Mn2O(PO4) [Pnma] by r2SCAN+U => elastic tensor component C11 116 GPa, elastic tensor component C12 80.3 GPa, elastic tensor component C13 82.8 GPa, elastic tensor component C22 228 GPa, elastic tensor component C23 116 GPa, elastic tensor component C33 144 GPa